{"compound": "zirconium disulfide", "system": "sheet, -0.75% in-plane biaxial strain", "method": "DFT (LDA)", "theoretical widest gap near the Fermi level [eV]": 0.892, "theoretical gap between filled and empty levels [eV]": 0.892}
{"compound": "chalcopyrite InGaP2", "space_group": "I-42d", "method": "DFT-PBE", "remark": "doubtful: it includes the strain energy of another functional's geometry", "formation energy [eV per atom]": -0.31}
{"compound": "CaMgWMoO₈", "space_group": "I4̄, No. 82", "method": "RPBE", "remark": "doubtful: it includes the strain energy of another functional's geometry", "formation energy [eV per atom]": -2.25}
{"compound": "ZrSnS₄", "system": "sheet", "method": "DFT-HSE06", "theoretical band gap [eV]": 1.19}
{"compound": "bcc iron", "method": "DFT (LDA)", "magnetic moment [μB per atom]": 2.06, "expt.": "saturation moment per atom = 2.219 μB (bcc, extrapolated to 0 K)"}
{"compound": "rock-salt cadmium sulfide", "space_group": "Fm3̄m, No. 225", "system": "Zn_Cd center, 1 of 16 replaced", "method": "DFT-PBEsol", "substitution energy [eV]": 0.13}
{"compound": "ordered In₀.₅Al₀.₅N", "space_group": "Pmn2₁, No. 31", "method": "RPBE", "theoretical widest gap near the Fermi level [eV]": 1.047, "theoretical gap between filled and empty levels [eV]": 1.047, "expt.": "In0.5Al0.5N (alloy, wurtzite, P63mc): optical gap = 2.56 eV (film, sputtered on sapphire, degenerate n-type 10^20-10^21 cm-3, Burstein-Moss shifted)"}
{"compound": "ScNbSi₂", "space_group": "Pmc2₁, No. 26", "method": "DFT (LDA)", "density of states within about 0.2 eV of the Fermi level [states/eV per atom]": 0.269}
{"compound": "Hf2Zr2CN3", "space_group": "R-3m", "method": "optB88-vdW", "density of states within about 0.4 eV of the Fermi level [states/eV per atom]": 0.256}
{"compound": "C49 hafnium disilicide", "system": "neutral V_Si center (next to 6 Hf and 2 Si), 30 atoms per supercell", "method": "DFT-r2SCAN", "mean outward shift of the defect site's first shell of neighbours [Å]": -0.053, "largest shift of a host atom [Å]": 0.307}
{"compound": "TiMo₂Si₆", "space_group": "C222, No. 21", "system": "neutral V_Mo center, 36 atoms per supercell", "method": "optB88-vdW", "density of states within about 0.4 eV of the Fermi level [states/eV per atom]": 0.369}
{"compound": "Sn₃S₅Se", "space_group": "P3m1, No. 156", "system": "neutral V_S center (site 1 of 5), pure-element reservoirs, 36-atom supercell", "method": "SevenNet-l3i5+D3(BJ) (machine-learned potential)", "formation energy [eV]": 1.71}
{"compound": "LiNiSSe", "space_group": "P3m1, No. 156", "system": "(112̄0) facet, 6.9 Å thick", "method": "DFT-PBE", "density of states within about 0.2 eV of the Fermi level [states/eV per atom]": 0.520}
{"compound": "PtSnS", "space_group": "P213", "system": "(001) surface, 6.1 Å film", "method": "DFT-HSE06", "theoretical smallest direct gap [eV]": 1.481}
{"compound": "titanium trialuminide", "space_group": "C2/m, No. 12", "method": "DFT-PBE", "density of states within about 0.4 eV of the Fermi level [states/eV per atom]": 0.596}
{"compound": "ordered AlSe₀.₅S₀.₅", "space_group": "P6̄m2, No. 187", "system": "neutral V_S center, pure-element reservoirs, 32-atom supercell", "method": "PET-MAD-S 1.6+D3(BJ) (machine-learned potential)", "formation energy [eV]": 4.39}